β-Hf<sub>2</sub>O(PO<sub>4</sub>)<sub>2</sub> (evaluated at temperature T = 600 K) was studied in r2SCAN meta-GGA, where its lattice thermal conductivity κ<sub>L</sub> in the a direction equals 3.9 W/m·K, its κ<sub>L</sub>,b equals 2.7 W/m·K and its κ<sub>L</sub> along c equals 2.8 W/m·K.

Within r2SCAN meta-GGA, Ba2YTaO6 (I4/m) is found to have a dimensionless Fröhlich coupling strength for electrons of 2.78, an electron polaron binding energy of 187 meV, an electron polaron effective mass of 1.5 m_0 and a mean LO phonon frequency ω<sub>LO</sub> of 65 meV.